With optB88-vdW//rev-vdW-DF2, we obtain for Al(hfac)(CH3) adsorbed on Ru(0001) (hfac: hexafluoroacetylacetonate) (remark: the same calculation in rev-vdW-DF2 missed its lab check) a reaction energy of formation from solid aluminum and the gases CH4, H2O, HF and H2 of 5.12 eV.
With r²SCAN+rVV10, we obtain for the reaction [C6H5N]H* + MoOF4 → [C6H5N]MoOF3* + HF at a full inhibitor layer of aniline (bound by aniline → C6H6N* + ½ H2; 2.6 per nm²) on Mo(110) (clean surface) (simulation cell cross-section 1.54 nm²) a q_Bader of the reacting N atom at the transition state of -1.31 e, a q_Bader of the reacting H atom at the transition state of 0.66 e, a q_Bader of the reacting Mo atom at the transition state of 2.55 e and a q_Bader of the reacting F atom at the transition state of -0.77 e.
With DFT-r2SCAN, we obtain for an O atom (neighbours Zn at 2.01 Å (which has 4 O), In at 2.17 Å (6 O), In at 2.18 Å (5 O), In at 2.32 Å (6 O); 2.54 Å from the defect) at interstitial H (charge 0; as H on metal; nearest metals Zn at 1.7 Å, In at 2.3 Å, Zn at 2.4 Å, Zn at 2.6 Å and In at 3.2 Å) in amorphous In-Zn oxide (In:Zn = 2:1) (remark: a learned potential made the glass; the structure isn't a minimum in HSE06; this form is never the stable one in HSE06) a spin-up minus spin-down s-electron count in the atomic PAW sphere of 0.004 electrons and a p-orbital spin population in the atom's PAW sphere of 0.119 electrons.
With DFT-r2SCAN, we obtain for Mo on Ta's site in amorphous Cu50Ta50 (mean over sites) (remark: a learned potential made the glass) a QTAIM charge of Mo of -0.20 e, a Bader volume of Mo of 17.1 Å3, a Mo magnetic moment of 0.0 Bohr magnetons and a d_min(Mo–X), X = any neighbouring atom of 2.51 angstrom.
Calculations on tetrakis(dimethylamido)hafnium adsorbed on AlN(0001), with NH2 on three in four of the top Al atoms and NH3 on the rest (1.00 nm² cell) with transition-state theory on optB88-vdW//r²SCAN+rVV10 (remark: not checked against measurements; the polar slab has an unscreened field) yield a log10 of the molecular desorption rate constant in s⁻¹ at 150 °C of 9.5, a log10 of the molecular desorption rate constant in s⁻¹ at 250 °C of 11.5 and a log10 of the molecular desorption rate constant in s⁻¹ at 350 °C of 12.8.
With LAK on r²SCAN geometries, we obtain for an In atom (bonded to 4 O; 3.74 Å from the defect) at an O vacancy holding one H (charge -1; as H on metal; the missing O was bonded to 1 Ga and 3 Zn; nearest metals Ga at 1.7 Å, Zn at 1.8 Å, Zn at 2.1 Å, Ga at 3.7 Å and In at 3.7 Å) in InGaZnO4 (amorphous, low density, 4.75 g/cm³) (remark: such values missed their lab check, which had only other elements; a learned potential made the glass; it may ionize in a larger cell; metals trap two of the electrons, and in HSE06 such forms are almost never as stable as charge +1) a nuclear quadrupole interaction constant C_Q(¹¹⁵In) of -178 MHz.
Calculations on the reaction Rh(CH3C(O)CHC(CH2)O)(acac)* → Rh(acac)* + CH3C(O)CHC(CH2)O* on Rh(111) (acac: acetylacetonate) with RPBE//rev-vdW-DF2 (remark: DFT didn't follow the whole path) yield an energy barrier for the surface reaction from the adsorbed initial state of 1.07 eV.
Calculations on an O atom (neighbours Ga at 1.85 Å (which has 4 O), Ga at 1.97 Å (5 O), Ga at 2.13 Å (6 O)) in Ga2O3 (amorphous) (pristine structure from quench run 3, 1 eV line broadening, absolute energy scale set by the measured peak of ZnO) with r²SCAN with a full core hole (remark: such values missed their lab check; a learned potential made the glass) yield an O K-edge absorption onset at a cross section of 0.25 Mb of 532.64 eV, an O K-edge XAS intensity-weighted average energy (IWAE, 528–548 eV) of 538.50 eV, an O K-edge XAS peak position (1st of 2 peaks) of 534.6 eV and an energy of the 2nd of 2 maxima in the oxygen K-edge X-ray absorption spectrum of 538.4 eV.
With DFT-r2SCAN, we obtain for InGaZnO4 (R3m) with Hf on 25% of the In sites (3.1×10²¹ cm⁻³) (crystal with Ga and Zn in separate layers, periodic array of neutral dopants, at the undoped r2SCAN lattice, no spin-orbit coupling) (remark: not checked against measurements) an εF − εc for the undoped host with a jellium background at matched electron concentration of 1.997 eV.
Calculations on a Si dangling bond (backed by two Si and one Ge, a model of the Pb1 centre) near the interface of SiO2 on Si0.5Ge0.5(001) strained to Si (1.0 Å into the Si0.5Ge0.5 from interface 1, total charge +1, reaction: Si-H + H in a bond of the channel → bare Si + H2) with r²SCAN + transition-state theory with a kT/h prefactor (remark: one path at one site in one model; the reactants have a lower arrangement; the same calculation in HSE06 missed its lab check) yield a log10 kf (kf in s⁻¹, ZPE-corrected) at 125 °C of 5.2 and a log10 kf (kf in s⁻¹, ZPE-corrected) at 400 °C of 8.6.
With ωB97X-D3(BJ), we obtain for gaseous RuF2⁻ (quartet, anion of: ruthenium difluoride) a harmonic vibrational frequency of mode 1 of 4 (ascending order) of 139 cm-1, a harmonic vibrational frequency of mode 2 of 4 (ascending order) of 141 cm-1, a harmonic vibrational frequency of mode 3 of 4 (ascending order) of 481 cm-1 and a harmonic vibrational frequency of mode 4 of 4 (ascending order) of 553 cm-1.
Calculations on Mg_Ga in wurtzite GaN (P6_3mc) (charge 0, spin 1/2, about C1 symmetry, nucleus: Ga with 4 N at 1.91 to 1.96 Å, 1.91 Å from the atom with the most spin, mean of 2 alike, the lower in isotropic coupling's size of 2 such) with DD-PBE0 on HSE06 geometries (remark: may not be the lowest state of this charge; the cell is far too small for this state) yield a ⁶⁹Ga quadrupole coupling constant of -11.5 MHz and a ∫(ρ↑ − ρ↓) dV over the atom's Voronoi cell of -0.001 electrons.